Computed values

crystal  space group  case  theory  remark  result
Sc2Te3  Fddd  hole carriers  HSE06 + spin-orbit coupling  -  Seebeck coefficient at 300 K (doping 1e+18 per cm³) 361 μV/K; Seebeck coefficient at 300 K (doping 1e+19 per cm³) 178 μV/K; Seebeck coefficient at 300 K (doping 1e+20 per cm³) 53 μV/K
ErHCl  R-3m  electrons as charge carriers  r2SCAN + spin-orbit coupling  The undoped crystal's own electrons and holes change the coefficient by 10 μV/K or more up to 10²¹ per cm³ at 300 K, up to 10²¹ at 600 K and up to 10²¹ at 900 K, and the second set's often at heavier doping and lower temperature too. Those values hang on the overlap, and on giving electrons and holes the same relaxation time. r2SCAN can close a real gap. In the DFT code and without spin-orbit coupling, HSE06 gives these bands no gap  Seebeck coefficient at 300 K (doping 1e+18 per cm³) -23 μV/K; Seebeck coefficient at 300 K (doping 1e+19 per cm³) -23 μV/K; Seebeck coefficient at 300 K (doping 1e+20 per cm³) -24 μV/K; Seebeck coefficient at 300 K (doping 1e+21 per cm³) -22 μV/K